Simulation summary

Compound; Space group; Functional; Volume [Å³/atom]
Pd2CuAuBe; P4/nmm; DFT (r2SCAN); 13.2